Simulation summary

Within Boltzmann equation in r2SCAN+rVV10, hexagonal MnTe is found to have a share of the lattice thermal conductivity that is tunnelling between modes at 300 K by the Boltzmann equation in r2SCAN of 8.00 % and a mean width of the phonons, as a share of their frequency, at 300 K by the Boltzmann equation in r2SCAN of 4.10 %. zincite (ZnO) was studied in Boltzmann equation in r2SCAN, where its share of the lattice thermal conductivity that is tunnelling between modes at 300 K by the Boltzmann equation in r2SCAN equals 0.19 %, its ratio of the best direction's lattice thermal conductivity to the worst's at 300 K by the Boltzmann equation in r2SCAN equals 1.14, its lattice thermal conductivity in its worst direction at 300 K by the Boltzmann equation in r2SCAN equals 46.57 W/(m K), its mean width of the phonons, as a share of their frequency, at 300 K by the Boltzmann equation in r2SCAN equals 0.77 % and its mean lattice thermal conductivity in r2SCAN at 300 K equals 48.8 W/(m K). Experiment gives it a thermal conductivity of 60 W/(m K) (wurtzite, 300 K). Within Boltzmann equation in r2SCAN, MnSmSbO in P4/nmm, no. 129 is found to have a share of the lattice thermal conductivity that is tunnelling between modes at 300 K by the Boltzmann equation in r2SCAN of 1.51 % and a mean width of the phonons, as a share of their frequency, in r2SCAN at 300 K of 1.2 %. Within Boltzmann equation in r2SCAN+rVV10, SnZnCs2Te4 in I-42m, no. 121 is found to have a share of the lattice thermal conductivity that is tunnelling between modes at 300 K by the Boltzmann equation in r2SCAN of 6.11 %, a ratio of the best direction's lattice thermal conductivity to the worst's at 300 K by the Boltzmann equation in r2SCAN of 2.45, a lattice thermal conductivity in its worst direction at 300 K by the Boltzmann equation in r2SCAN of 0.79 W/(m K), a mean width of the phonons, as a share of their frequency, at 300 K by the Boltzmann equation in r2SCAN of 2.46 % and a mean lattice thermal conductivity in r2SCAN with dispersion forces at 300 K of 1.17 W/(m K). Within Boltzmann equation in r2SCAN, corundum-type Ta2Mg4O9 is found to have a share of the lattice thermal conductivity that is tunnelling between modes at 300 K by the Boltzmann equation in r2SCAN of 6.71 %, a ratio of the best direction's lattice thermal conductivity to the worst's at 300 K by the Boltzmann equation in r2SCAN of 1.12, a lattice thermal conductivity in its worst direction at 300 K by the Boltzmann equation in r2SCAN of 7.54 W/(m K), a mean width of the phonons, as a share of their frequency, at 300 K by the Boltzmann equation in r2SCAN of 1.62 % and a mean lattice thermal conductivity in r2SCAN at 300 K of 7.8 W/(m K). Within Boltzmann equation in r2SCAN, Sn3GeO8 in Immm is found to have a share of the lattice thermal conductivity that is tunnelling between modes at 300 K by the Boltzmann equation in r2SCAN of 1.00 %, a ratio of the best direction's lattice thermal conductivity to the worst's at 300 K by the Boltzmann equation in r2SCAN of 1.56, a lattice thermal conductivity in its worst direction at 300 K by the Boltzmann equation in r2SCAN of 22.16 W/(m K), a mean width of the phonons, as a share of their frequency, at 300 K by the Boltzmann equation in r2SCAN of 1.00 % and a mean lattice thermal conductivity at 300 K by the Boltzmann equation in r2SCAN of 26.52 W/(m K). Within Boltzmann equation in r2SCAN, La4BaSi3O13 in P-6, no. 174 is found to have a share of the lattice thermal conductivity that is tunnelling between modes at 300 K by the Boltzmann equation in r2SCAN of 24.09 %, a ratio of the best direction's lattice thermal conductivity to the worst's at 300 K by the Boltzmann equation in r2SCAN of 1.18, a lattice thermal conductivity in its worst direction at 300 K by the Boltzmann equation in r2SCAN of 1.83 W/(m K), a mean width of the phonons, as a share of their frequency, in r2SCAN at 300 K of 3.4 % and a mean lattice thermal conductivity in r2SCAN at 300 K of 2.05 W/(m K). Within Boltzmann equation in r2SCAN, CeCmO4 in P4/nmm, no. 129 is found to have a share of the lattice thermal conductivity that is tunnelling between modes at 300 K by the Boltzmann equation in r2SCAN of 8.46 % and a mean width of the phonons, as a share of their frequency, at 300 K by the Boltzmann equation in r2SCAN of 2.36 %.